Computed values

ordered Sc₀.₆In₀.₄N (R-3m), -1.5% biaxial strain in the (0001) plane; DFT-PBE; theoretical E_gap: 1.10 eV
ordered Hf₀.₂Zr₀.₈O₂ (R-3m), at 5 GPa; r2SCAN+D3(BJ)-ATM; theoretical E_gap: 3.96 eV
VZrN₂ (P-3m1); DFT-PBEsol; theoretical E_gap: 0.00 eV
FeNi (Pm-3m), at 5 GPa; DFT (LDA); theoretical E_gap: 0.00 eV
Ge₃C₂ (Imm2), at 8 GPa; GFN1-xTB (tight binding); theoretical E_gap: 0.00 eV
AgNaSe (P4/nmm), +1.5% biaxial strain in the (001) plane, other dimensions held; DFT-PBE (remark: doubtful: the gap is so narrow that the bands may be crossed or inverted); theoretical E_gap: 0.13 eV
PbSi₇ (Pm); HSEsol; theoretical E_gap: 0.00 eV
Sr3Ru2O7 (I4/mmm); LAK; theoretical E_gap: 0.00 eV
zinc silicon nitride (P3m1); GW (G0W0 from PBE); theoretical E_gap: 1.74 eV
Cs2SbCl6 (I41/amd), -3% biaxial strain in the (100) plane; PBEsol+D3; theoretical E_gap: 0.00 eV
AlB₃N₄ (Imm2); HSE06@PBE; theoretical E_gap: 4.17 eV
CoPtLu₂C₂ (Pmmm); DFT-PBE; theoretical E_gap: 0.00 eV